Computed values

hydrogenated amorphous silicon carbonitride (a-SiCN:H, 39 at.% H, Si$_{36}$N$_{22}$C$_{28}$H$_{54}$ cell), reaction Si-H + NH3 → Si-NH2 + H2 of one molecule with one Si-H bond, mean over 3 typical bonds | PBE0-D3(BJ) on r2SCAN+rVV10 geometries (remark: barely checked against measurements; the glass is a bond-switching model; probably about 0.2 eV too low, to judge by coupled cluster on molecules; at some sites it includes a lasting rearrangement of the glass) | barrier height ΔE‡ relative to the infinitely separated molecule and glass: 1.70 eV
hydroxylated m-ZrO$_{2}$($\bar{1}$11), bridging OH coverage 4.5 nm⁻², reaction O-[C6H11]* + Ru(EtCp)2 → O-Ru(EtCp)* + [C6H11]EtCp (Ru(EtCp)2 = bis(ethylcyclopentadienyl)ruthenium) at a full inhibitor layer of 3-hexyne (bound by hexyne + H* → C6H11*; 3.0 per nm²), less one molecule per cell,, 1.33 nm² cell | r2SCAN+rVV10 (remark: not checked against measurements; from a constrained structure, not a true saddle; the reference layer relaxed to a lower form) | ΔE‡ relative to the separated reactants: 2.60 eV | reaction barrier from the adsorbed state: 3.40 eV
model Ru native oxide: disordered RuO$_{2}$ overlayer on Ru(0001), 3.8 OH per nm², reaction MoOCl4 → MoCl4* + O*, 1.57 nm² cell | r2SCAN+rVV10 (remark: this method missed its lab check on barriers; one patch of a glass that a learned potential made; the reference surface relaxed to a lower form; the surface rearranged as it relaxed) | ΔE‡ relative to the separated reactants: -1.53 eV
W (110), bare, reaction HfCp(NMe2)3 → C11H22HfN3* + H* (by C-H scission; HfCp(NMe2)3 = (cyclopentadienyl)tris(dimethylamido)hafnium) at a full inhibitor layer of benzenethiol (bound by PhSH → C6H5* + S* + ½ H2; 2.0 per nm²), less one molecule per cell,, 1.48 nm² cell | r2SCAN+rVV10 (remark: not checked against measurements) | ΔE‡ relative to the separated reactants: -1.02 eV | reaction barrier from the adsorbed state: 0.76 eV | ΔE$_{TS}$ = E$_{TS}$(with inhibitor) − E$_{TS}$(without inhibitor), best site on each surface: 2.19 eV | E(adsorbed products) − E(separated reactants): -1.94 eV
a-WO$_{3}$ with 4.1 OH/nm² (W native oxide model), reaction O-H* + MoCl5 → O-MoCl4* + HCl at a full inhibitor layer of butanethiol (bound by BuSH + OH* → C4H9S* + H2O; 4.1 per nm²), less one molecule per cell,, 1.46 nm² cell | r2SCAN+rVV10 (remark: not checked against measurements; from a constrained structure, not a true saddle; one patch of a glass that a learned potential made; the constraint may raise the top; the true top may be higher) | ΔE‡ relative to the separated reactants: 0.38 eV | reaction barrier from the adsorbed state: 1.72 eV | ΔE$_{TS}$ = E$_{TS}$(with inhibitor) − E$_{TS}$(without inhibitor), best site on each surface: 0.58 eV
amorphous SiO$_{2}$ surface with an OH density of 4.1 nm⁻², reaction O-H* + MoO2Br2 → O-MoO2Br* + HBr at a full inhibitor layer of (dimethylamino)trimethylsilane (bound by SiMe3(NMe2) + H* → SiC3H9* + C2H7N; 2.8 per nm²), less one molecule per cell,, 1.45 nm² cell | rev-vdW-DF2//r2SCAN+rVV10 (remark: not checked against measurements; one patch of a glass that a learned potential made; the slab has a lower form) | ΔE‡ relative to the separated reactants: 0.38 eV | reaction barrier from the adsorbed state: 0.86 eV | ΔE$_{TS}$ = E$_{TS}$(with inhibitor) − E$_{TS}$(without inhibitor), best site on each surface: 0.23 eV | E(adsorbed products) − E(separated reactants): -0.07 eV | reaction energy between isolated reactants and isolated products: 0.26 eV
amorphous Si$_{28}$B$_{6}$P$_{4}$O$_{75}$ (BPSG, 3 B : 2 P : 14 Si), reaction Si-O + H2O → Si-OH + H-O of one molecule with one Si-O bond, at one 1.61 Å bond picked as typical, with the attacked Si bonded to 4 O, and the leaving O to 2 Si at an angle of 144° to the bond | r2SCAN on r2SCAN+rVV10 geometries (remark: barely checked against measurements; the glass is a bond-switching model; probably about 0.2 eV too low, to judge by coupled cluster on molecules) | barrier height ΔE‡ relative to the infinitely separated molecule and glass: 1.49 eV
amorphous Ta2O5 with 4.7 OH per nm², reaction [C4H9O3P]H* + MoO2Cl2 → [C4H9O3P]MoO2Cl* + HCl at a full inhibitor layer of butylphosphonic acid (bound by BuPO3H2 + OH* → PC4H10O3* + H2O; 4.7 per nm²), 1.27 nm² cell | optB88-vdW//r2SCAN+rVV10 (remark: not checked against measurements; one patch of a glass that a learned potential made; the slab has a lower form) | ΔE‡ relative to the separated reactants: 0.51 eV | reaction barrier from the adsorbed state: 1.14 eV | E(adsorbed products) − E(separated reactants): 0.46 eV | reaction energy between isolated reactants and isolated products: 0.18 eV
bare TiN(100), reaction [C5H7O2]* + RuCp2 → C5H5* + [C5H7O2]Ru(C5H5)* (RuCp2 = bis(cyclopentadienyl)ruthenium) at a full inhibitor layer of acetylacetone (enol) (bound by Hacac → C5H7O2* + ½ H2; 3.4 per nm²), 1.78 nm² cell | optB88-vdW//r2SCAN+rVV10 (remark: not checked against measurements; from a constrained structure, not a true saddle) | ΔE‡ relative to the separated reactants: 5.42 eV | reaction barrier from the adsorbed state: 6.14 eV
Cu$_{2}$O(100) with 5.6 bridging OH per 100 Å² (model for the native oxide on copper), reaction [C5H7O2]* + MoCl5 → Cl* + [C5H7O2]MoCl4* at a full inhibitor layer of acetylacetone (enol) (bound by Hacac + OH* → C5H7O2* + H2O; 2.8 per nm²), less one molecule per cell,, 1.43 nm² cell | HSE06-D3(BJ)//r2SCAN+rVV10 (remark: not checked against measurements; its electronic state is in doubt) | ΔE‡ relative to the separated reactants: -0.87 eV | reaction barrier from the adsorbed state: 1.56 eV
non-crystalline Si$_{3}$N$_{4}$ with 4.3 surface NH$_{2}$ and 4.3 surface NH per square nanometer, reaction N-H* + HfCp2Me2 → N-Hf(C5H5)2Me* + CH4 (HfCp2Me2 = bis(cyclopentadienyl)dimethylhafnium) at a full inhibitor layer of butanal (bound by butanal → C4H8O*; 0.9 per nm²), 1.16 nm² cell | rev-vdW-DF2//r2SCAN+rVV10 (remark: not checked against measurements; its edge-sharing tetrahedra may be unusually reactive; one patch of a glass that a learned potential made; the slab has a lower form) | ΔE‡ relative to the separated reactants: 0.14 eV | reaction barrier from the adsorbed state: 0.91 eV | ΔE$_{TS}$ = E$_{TS}$(with inhibitor) − E$_{TS}$(without inhibitor), best site on each surface: -0.04 eV | E(adsorbed products) − E(separated reactants): -1.69 eV | reaction energy between isolated reactants and isolated products: -1.59 eV
amorphous Al$_{2}$O$_{3}$ surface with an OH density of 7.2 nm⁻², reaction O-H* + MoOCl4 → O-MoOCl3* + HCl at a full inhibitor layer of acetylacetone (enol) (bound by Hacac + OH* → C5H7O2* + H2O; 3.6 per nm²), 1.11 nm² cell | rev-vdW-DF2//r2SCAN+rVV10 (remark: not checked against measurements; from a constrained structure, not a true saddle; one patch of a glass that a learned potential made; the slab has a lower form) | ΔE‡ relative to the separated reactants: 1.31 eV | ΔE$_{TS}$ = E$_{TS}$(with inhibitor) − E$_{TS}$(without inhibitor), best site on each surface: 2.30 eV
Ru (0001), bare, reaction [CHO2]* + Hf(NMe2)4 → NMe2* + [CHO2]Hf(NMe2)3* (Hf(NMe2)4 = tetrakis(dimethylamido)hafnium) at a full inhibitor layer of HCOOH (bound by HCOOH → CHO2* + ½ H2; 7.6 per nm²), less one molecule per cell,, 1.57 nm² cell | rev-vdW-DF2//r2SCAN+rVV10 (remark: not checked against measurements; from a constrained structure, not a true saddle) | ΔE‡ relative to the separated reactants: 0.87 eV | reaction barrier from the adsorbed state: 1.64 eV
Cu (111), bare, reaction Zr(NMe2)4 → C8H23N4Zr* + H* (by C-H scission; Zr(NMe2)4 = tetrakis(dimethylamido)zirconium) at a full inhibitor layer of butanethiol (bound by BuSH → C4H9S* + ½ H2; 6.1 per nm²), less one molecule per cell,, 1.48 nm² cell | r2SCAN+rVV10 (remark: not checked against measurements) | ΔE‡ relative to the separated reactants: 2.21 eV | reaction barrier from the adsorbed state: 2.90 eV | ΔE$_{TS}$ = E$_{TS}$(with inhibitor) − E$_{TS}$(without inhibitor), best site on each surface: 3.42 eV
amorphous SiN:H containing 20 at.% hydrogen (modeled as Si$_{44}$N$_{62}$H$_{26}$), reaction Si-H + CH3OH → Si-OCH3 + H2 of one molecule with one Si-H bond, mean over 3 typical bonds | PBE0-D3(BJ) on r2SCAN+rVV10 geometries (remark: barely checked against measurements; the glass is a bond-switching model; probably about 0.2 eV too low, to judge by coupled cluster on molecules) | barrier height ΔE‡ relative to the infinitely separated molecule and glass: 1.93 eV | barrier height from the molecule's lowest-energy configuration adjacent to the bond: 2.16 eV
amorphous SiBCN containing 8 atomic percent hydrogen (modeled as Si$_{28}$B$_{24}$N$_{54}$C$_{8}$H$_{10}$), reaction Si-N + NH3 → Si-NH2 + H-N of one molecule with one Si-N bond, lowest found in a search over such bonds | r2SCAN on r2SCAN+rVV10 geometries (remark: barely checked against measurements; the glass is a bond-switching model; this glass's gap and easiest reactions may be those of defects; probably about 0.2 eV too low, to judge by coupled cluster on molecules) | barrier height ΔE‡ relative to the infinitely separated molecule and glass: -0.49 eV
wurtzite CoO(0001) with 5.7 bridging OH per nm² (a model of cobalt's native oxide), reaction [C5H7O2]* + Ru(EtCp)2 → EtCp* + [C5H7O2]Ru(EtCp)* (Ru(EtCp)2 = bis(ethylcyclopentadienyl)ruthenium) at a full inhibitor layer of acetylacetone (enol) (bound by Hacac + OH* → C5H7O2* + H2O; 2.8 per nm²), 1.40 nm² cell | optB88-vdW//r2SCAN+rVV10 (remark: not checked against measurements; a structure isn't fully relaxed; from a constrained structure, not a true saddle; this method nearly closes the oxide's gap) | ΔE‡ relative to the separated reactants: 5.00 eV | reaction barrier from the adsorbed state: 6.02 eV
hydroxylated rutile-phase SnO$_{2}$(110) bearing 4.7 terminal and 4.7 bridging OH groups per nm², reaction O-H* + HfCl4 → O-HfCl3* + HCl (first ligand exchange), 1.29 nm² cell | rev-vdW-DF2//r2SCAN+rVV10 (remark: r2SCAN+rVV10 missed its lab check on barriers; a higher saddle may lie on the way; sensitive to the slab's thickness) | ΔE$_{TS}$ with reactants at infinite separation as reference: -0.68 eV | backward barrier from the adsorbed products: 0.18 eV
amorphous HfO$_{2}$ surface with an OH density of 6.7 nm⁻², reaction O-H* + Hf(MeCp)2Me2 → O-Hf(MeCp)2Me* + CH4 (Hf(MeCp)2Me2 = dimethylbis(methylcyclopentadienyl)hafnium) at a full inhibitor layer of butanethiol (bound by BuSH + OH* → C4H9S* + H2O; 3.3 per nm²), 1.19 nm² cell | HSE06-D3(BJ)//r2SCAN+rVV10 (remark: not checked against measurements; a surface atom is drawn up, over an unknown barrier; an unconfirmed saddle; one patch of a glass that a learned potential made) | ΔE‡ relative to the separated reactants: 1.37 eV | reaction barrier from the adsorbed state: 2.21 eV | ΔE$_{TS}$ = E$_{TS}$(with inhibitor) − E$_{TS}$(without inhibitor), best site on each surface: 1.99 eV
Mo (110), bare, reaction MoO2Br2 → MoO2Br* + Br* at a full inhibitor layer of acetic acid (bound by AcOH → C2H3O* + O* + ½ H2; 3.9 per nm²), 1.54 nm² cell | optB88-vdW//r2SCAN+rVV10 (remark: not checked against measurements; an unconfirmed saddle) | ΔE‡ relative to the separated reactants: -1.81 eV | reaction barrier from the adsorbed state: 0.11 eV
glassy CaMgSi$_{2}$O$_{6}$, reaction Si-O + H2O → Si-OH + H-O of one molecule with one Si-O bond, at one 1.91 Å bond picked for a low product, with the attacked Si bonded to 5 O, and the leaving O to 2 Si and 1 Mg at angles of 93° and 138° to the bond | rev-vdW-DF2 on r2SCAN+rVV10 geometries (remark: barely checked against measurements; a learned potential made the glass; other bonds change too; probably about 0.2 eV too low, to judge by coupled cluster on molecules; the search is unsure in glasses with a metal; the highest of 2 saddles) | barrier height ΔE‡ relative to the infinitely separated molecule and glass: 0.51 eV
glassy Al$_{2}$SiO$_{5}$, reaction Al-O + H2O → Al-OH + H-O of one molecule with one Al-O bond, lowest found in a search over such bonds | r2SCAN on r2SCAN+rVV10 geometries (remark: barely checked against measurements; a learned potential made the glass; probably about 0.2 eV too low, to judge by coupled cluster on molecules; the search is unsure in glasses with a metal; a higher saddle may lie on the way) | barrier height ΔE‡ relative to the infinitely separated molecule and glass: -0.99 eV
glassy TiSi$_{2}$O$_{6}$, reaction Ti-O + H2O → Ti-OH + H-O of one molecule with one Ti-O bond, at one 1.8 Å bond picked as typical, with the attacked Ti bonded to 5 O, and the leaving O to 1 Si and 1 Ti at an angle of 123° to the bond | r2SCAN on r2SCAN+rVV10 geometries (remark: barely checked against measurements; a learned potential made the glass; probably about 0.2 eV too low, to judge by coupled cluster on molecules; the search is unsure in glasses with a metal; the attacked bond doesn't fully break; a higher saddle may lie on the way) | barrier height ΔE‡ relative to the infinitely separated molecule and glass: 0.67 eV
amorphous GeS2, reaction S-S + HF → S-F + H-S of one molecule with one S-S bond, at one 2.06 Å bond picked for a low transition state, with the attacked S bonded to 2 S, and the leaving S to 1 S and 1 Ge at an angle of 96° to the bond | r2SCAN on r2SCAN+rVV10 geometries (remark: barely checked against measurements; a learned potential made the glass; other bonds change too; probably about 0.2 eV too low, to judge by coupled cluster on molecules) | barrier height ΔE‡ relative to the infinitely separated molecule and glass: 1.96 eV | barrier height from the molecule's lowest-energy configuration adjacent to the bond: 2.19 eV
amorphous SiOCN containing 11 atomic percent hydrogen (modeled as Si$_{40}$O$_{40}$N$_{18}$C$_{10}$H$_{14}$), reaction Si-N + H2O → Si-OH + H-N of one molecule with one Si-N bond, at one 1.72 Å bond picked as typical, with the attacked Si bonded to 2 O and 2 N, and the leaving N to 3 Si at angles of 122° and 127° to the bond | PBE0-D3(BJ) on r2SCAN+rVV10 geometries (remark: barely checked against measurements; the glass is a bond-switching model; probably about 0.2 eV too low, to judge by coupled cluster on molecules; the attacked bond doesn't fully break) | barrier height ΔE‡ relative to the infinitely separated molecule and glass: 1.43 eV | barrier height from the molecule's lowest-energy configuration adjacent to the bond: 1.70 eV
glassy HfSiO$_{4}$, reaction Hf-O + HCl → Hf-Cl + H-O of one molecule with one Hf-O bond, at one 2.16 Å bond picked as typical, with the attacked Hf bonded to 7 O, and the leaving O to 1 Si and 2 Hf at angles of 91° and 137° to the bond | r2SCAN+rVV10 (remark: barely checked against measurements; a learned potential made the glass; probably about 0.2 eV too low, to judge by coupled cluster on molecules; the search is unsure in glasses with a metal; the attacked bond doesn't fully break) | barrier height ΔE‡ relative to the infinitely separated molecule and glass: 0.40 eV | barrier height from the molecule's lowest-energy configuration adjacent to the bond: 0.41 eV
glassy GeO$_{2}$, reaction Ge-O + H2O → Ge-OH + H-O of one molecule with one Ge-O bond, at one 1.75 Å bond picked as typical, with the attacked Ge bonded to 4 O, and the leaving O to 2 Ge at an angle of 122° to the bond | PBE0-D3(BJ) on r2SCAN+rVV10 geometries (remark: barely checked against measurements; a learned potential made the glass; probably about 0.2 eV too low, to judge by coupled cluster on molecules; the attacked bond doesn't fully break) | barrier height ΔE‡ relative to the infinitely separated molecule and glass: 0.99 eV
amorphous SiO2 with one OH group to six Si (modelled as Si36O75H6), reaction Si-O + H2O → Si-OH + H-O of one molecule with one Si-O bond, lowest found in a search over such bonds | PBE0-D3(BJ) on r2SCAN+rVV10 geometries (remark: barely checked against measurements; the glass is a bond-switching model; probably about 0.2 eV too low, to judge by coupled cluster on molecules) | barrier height ΔE‡ relative to the infinitely separated molecule and glass: 0.38 eV